First-principles data

Calculations on hR3-CaSi2 with phonons alone in r²SCAN, at 300 K yield an electron mean free path λ at 300 K (r2SCAN, with any SOC correction) of 14.8 nm and a ρph(300 K) from r2SCAN with any SOC correction of 40.81 μΩ·cm.